formula	symmetry	case	method	result
CdBeTe2	I-42d	(102) surface, ending in Te over Cd2Be2Te2, from the bulk band edges	r2SCAN+rVV10	E_vac − E_CBM 3.2 eV
Li2HfO3	No. 15	vacant Hf site	r2SCAN with HSE06 band edges	PL band width W(300 K) for electron capture by the -3 state 0.81 eV
RbAu5	No. 191	(10-10)-oriented surface, Au-terminated, with 2 Au beneath	r2SCAN	vacuum work function 5.1 eV
Al2CS	No. 115	H interstitial, in the growth regime where the defect forms most readily	r2SCAN with HSE06 band edges	energy of formation for net charge +1 with the electron chemical potential at the VBM -0.54 eV; energy of formation for net charge 0 with the electron chemical potential at the VBM 0.61 eV